MgBi2O6 (space group P42/mnm) was studied in DFT-PBEsol, where its formation energy from the elements equals -1.31 eV per atom.

A Sc_i^{×} center in cubic Sc2Sn2O7 (space group Fd-3m) (44-atom cell) was studied in DFT-PBEsol, where its greatest distance moved by any host atom equals 0.423 Å.

Within PBE+rVV10L, rocksalt hafnium mononitride(001) surface (6.8 Å film) is found to have a density of states within about 0.2 eV of the Fermi energy of 0.345 states/eV per atom.

A V_Ta^{×} center in rhombohedral HfTaC2 (space group R-3m) (28-atom cell, from the pure elements) was studied in DFT-r2SCAN, where its formation energy E_f equals 6.09 eV.

A Pt_Pd center in monoclinic PdNiSi2 (space group P21/m) (1 in 8) was studied in PET-OMAD-S (machine-learned potential), where its substitutional energy equals -0.33 eV.

Within PET-OMat-S (machine-learned potential), orthorhombic Y2Sc3N5 (space group Immm) is found to have a compression modulus of 174 GPa.

A C_N center (site 5 of 8) in monoclinic In3Ga2Al3N8 (space group Pm) (6.25% C) was studied in r²SCAN+D4, where its M_tot per cell equals 1 Bohr magnetons and its largest atomic spin magnetic moment equals 0.328 Bohr magnetons.

The (010) surface of ScNb2VB4 (space group Amm2) (8.3 Å film) was studied in DFT-PBE, where its E_vac − E_F equals 3.78 eV.